Simulation summary

the study of a defect (r²SCAN, against HSE06's band edges, with one trapped carrier's self-interaction removed) run on ordered Ga₀.₅Al₁.₅O₃ (P-1, #2), Mg_Ga finished: defect formation enthalpy at mid-gap E_F under the growth conditions most favourable to the defect = 0.88 eV
DFT (r2SCAN) run on C15 CaAl₂, (331) surface finished: vacuum work function = 3.2 eV
DFT (r2SCAN) run on Pb₇Ti₈SiO₂₄ (Cm, #8) finished: cell volume per atom = 13 Å3/atom
r²SCAN+U+rVV10 run on KCo(C₂H₈N₂)(CO₃)₂·H₂O (P2/c, #13), (11-2) surface, no spin finished: surface energy γ = 0.3 J/m²